Computed values

a-In-Ga-O (cation ratio In:Ga = 1:2), O atom (bonded to 1 In and 2 Ga; 3.84 Å from the defect) at an O vacancy holding one H (charge +1; as H on metal; the missing O was bonded to 2 Ga; nearest metals Ga at 1.8 Å, Ga at 2.0 Å, Ga at 2.7 Å, In at 3.3 Å and In at 3.6 Å) by LAK on r²SCAN geometries (remark: such values missed their lab check; a learned potential made the glass) → NQCC C_Q for ¹⁷O 4.86 MHz
gas-phase protolysis Ru(Me-amd)2(CO)2 + HN(CH3)2 → Ru(N(CH3)2)(Me-amd)(CO)2 + HMe-amd, HMe-amd: N,N'-dimethylacetamidine, Me-amd: N,N'-dimethylacetamidinate by r²SCAN-D4//ωB97X-D3(BJ) (remark: the same calculation in ωB97M-V missed its lab check on activation energies; the saddle lies below the separated products) → activation enthalpy at 298 K relative to the separated reactants on the singlet surface -45.2 kJ/mol
gas-phase ligand substitution of Nb(CH₃)₃Cl₂ with SiH₃N(CH₃)₂, giving Nb(N(CH₃)₂)(CH₃)₃Cl and releasing SiH₃Cl by ωB97M-V//ωB97X-D3(BJ) (remark: not checked against measurements) → activation enthalpy at 298 K relative to the separated reactants on the singlet surface 54.9 kJ/mol
BPSG oxide with atomic ratios B/Si = 3/14 and P/Si = 2/14 (simulation cell Si₂₈B₆P₄O₇₅), reaction B-O + HBr → B-Br + H-O of one molecule with one B-O bond, at one 1.38 Å bond picked as typical, with the attacked B bonded to 3 O, and the leaving O to 1 B and 1 P at an angle of 142° to the bond by transition-state theory on r²SCAN+rVV10 (remark: not checked against measurements; the glass is a bond-switching model; may be several orders of magnitude too high; a higher saddle may lie on the way; no tunnelling or back reaction) → log10 of the first-order rate constant in s⁻¹ at 25 °C for a molecule adjacent to the bond -14.4, log10 of the reaction rate per bond in s⁻¹ at 25 °C, in equilibrium with the gas at 1 bar -21.7
ZrSiO4 (space group I41/amd), F on O's site next to N on O's site, charge -1, spin 1/2, about Cs symmetry, nucleus: N with 1 Si at 1.63 Å and 2 Zr at 2.06 to 2.15 Å, part of the defect, 4.63 Å from the atom with the most spin by r²SCAN on HSE06 geometries (remark: this charge is never the stable one) → ¹⁴N nuclear quadrupole coupling constant 0.60 MHz, spin-up minus spin-down electron count in the atom's Voronoi cell 0.000 electrons
clean monoclinic HfO₂(-111) surface, one impact of a neutral 25 eV Ar atom, incident at 75° from the normal, on a line that passes 1.67 Å from Hf 0.9 Å below the top and 1.94 Å from O 0.4 Å below the top, slab at 0 K, depths below the host's highest atom, negative above it by r²SCAN molecular dynamics (remark: one trajectory, not a mean) → distance between the projectile and the closest atom at time 36.6 fs 2.90 angstrom, distance between the projectile and the closest atom at time 42.6 fs 3.07 angstrom, distance between the projectile and the closest atom at time 78.1 fs 2.31 angstrom, distance between the projectile and the closest atom at time 85.5 fs 2.10 angstrom, distance between the projectile and the closest atom at time 103.1 fs 2.40 angstrom, distance between the projectile and the closest atom at time 133.8 fs 3.60 angstrom
transfer of CH₃ from Al(acac)(CH₃)* to the surface, forming Al(acac)* and CH₃*, on Ru(10-11), acac: acetylacetonate by rev-vdW-DF2 (remark: this method puts whole depositions too far uphill) → reaction energy at infinite separation of the adsorbed species -0.05 eV
reaction CH₄* → CH₃* + H* on Mo(321) precovered with 7.2 CH₃ per nm², 1.11 nm² cell by harmonic transition-state theory on RPBE//rev-vdW-DF2 (remark: the search may have missed a lower arrangement of the layer) → log10 of the forward rate coefficient in s⁻¹ at 200 °C -5.2, log10 of the forward rate coefficient in s⁻¹ at 300 °C -2.5, log10 of the forward rate coefficient in s⁻¹ at 400 °C -0.6, common logarithm of the rate constant of the back reaction in s⁻¹ per site, at 300 °C and unit coverages 1.4, log10(s_r) at 300 °C, with s_r the reactive sticking coefficient without blocking by the layer -16.4
cleavage of the W–O bond by aqueous H₂PO₄⁻ in the WO₂(OH)-OWO₂OH cluster model of WO₃, 3 further explicit waters, etchant at 1 mol/L, a path on which the metal first binds the new group by ωB97M-V/SMD//B3LYP-D4 (remark: this method missed its lab check; includes the metal's uptake of water; the metal may hold too few waters; forms with a further bridge, which can be much lower, were left out) → electronic complexation energy (reactant complex minus separated reactants) -127.7 kJ/mol, ΔE_elec of TS1 (W-O formation) vs. separated reactants -119.6 kJ/mol, electronic energy of INT1 (scissile bond intact, new group other than water bound to the metal) relative to the isolated reactants -143.9 kJ/mol, electronic energy of the second transition state (formation of the W–O bond) with respect to the isolated reactants -137.0 kJ/mol, electronic energy of the second intermediate (bond intact, new non-water ligand on the metal) relative to separated reactants -156.2 kJ/mol, electronic energy ΔE of the third TS (rupture of the W–O bond) measured from the isolated reactants -112.4 kJ/mol
α-cristobalite SiO₂ (101) with silanol number α_OH = 4.9 nm⁻² (single silanols), Cl atom (in Cl2HOV; bonded to V; one of 2 alike) of the adsorbed product of the step O-VCl3* + H2O + H2O → O-VCl2(OH)* + HCl + H2O (earlier: VCl4 binds at O-H and loses Cl as HCl), coverage 0.61 per nm² by r²SCAN ΔSCF on r²SCAN+rVV10 geometries (remark: not checked against measurements; the product may have lower forms) → chemical shift ΔE_b of the chlorine 2p3/2 binding energy relative to chlorine bonded to hydrogen in HCl vapour -2.91 eV, Cl 2p3/2 BE shift, initial-state part (reference: Cl bonded to H in gas-phase HCl) -0.58 eV, final-state contribution to the Cl 2p3/2 core-level shift relative to Cl bonded to H in gas-phase HCl -2.33 eV
the aqueous cleavage of the Ta-O bond of TaO(OH)2-OTaO(OH)2 (a cluster model of Ta2O5) by HF2⁻, 4 further explicit waters, etchant at 1 mol/L, a path on which the metal first binds the new group by LC-ωPBE-D3(BJ)/SMD//B3LYP-D4 (remark: this method missed its lab check; no saddle was found, so a constrained structure stands in for it; includes the metal's uptake of water; the metal may hold too few waters; forms with a further bridge, which can be much lower, were left out) → free energy of the second transition state (Ta–F bond formation and hydrogen transfer) with respect to the isolated reactants at 25 °C -107.2 kJ/mol
c-BAs, cobalt in an interstitial position (Coᵢ), charge +1, 2 unpaired electrons, no free-carrier scattering, 1e20 defects/cm³ by HSE06 (partly with r²SCAN force constants) + T-matrix and Boltzmann transport (remark: the same calculation in r2SCAN missed its lab check on dopants that give free carriers; leaves out scattering by the defect's spin or reorientation; from a small supercell, whose images affect the defect strongly) → lattice thermal conductivity (T = 300 K, boundary mean free path Λ_b = 20 nm) 17.7 W m-1 K-1, lattice thermal conductivity (T = 300 K, boundary mean free path Λ_b = 100 nm) 43.6 W m-1 K-1, lattice thermal conductivity (T = 300 K, boundary mean free path Λ_b = 1000 nm) 86.5 W m-1 K-1
free-standing graphene with a Stone-Wales defect and one Br atom, at the transition state for passing through by HSE06-D3(BJ) on r²SCAN+rVV10 geometries (remark: bonds of the sheet break open) → total spin moment M_s 1 Bohr magnetons
pristine rhodium (111) substrate, C atom (in CH3N; bonded to 3 H and N) of the adsorbed product of the step NMe2* → NMe* + CH3* (earlier: NMe2 is adsorbed alone), coverage 1.01 per nm² by r²SCAN on r²SCAN+rVV10 geometries (remark: the product may have lower forms) → atoms-in-molecules (AIM) charge on C in the ground state 0.29 e, final-state partial charge on C from Bader analysis, including the charge of the core hole -0.75 e, ΔN_Bader of the adsorbate (core-hole state minus ground state, overestimates charge transfer) 0.62
Si₃H₈(ads) → SiH₃SiHSiH₃(ads) + H(ads) on Si-terminated PtSi(011), axes b < a < c, at an Si precoverage of 15.8 nm⁻², 1.58 nm² cell by RPBE//rev-vdW-DF2 (remark: the surface itself rearranges; the layer rearranges into a lower form than its reference; an adsorbed state may be short-lived; the search may have missed a lower arrangement of the layer) → transition-state energy relative to the separately adsorbed products 1.90 eV
gas-phase protolysis Pt(CH3)(cod)I + HI → Pt(cod)I2 + CH4, cod: 1,5-cyclooctadiene by r²SCAN-D4//ωB97X-D3(BJ) (remark: the same calculation in ωB97M-V missed its lab check on activation energies) → activation enthalpy at 298 K relative to the separated reactants on the singlet surface 40.3 kJ/mol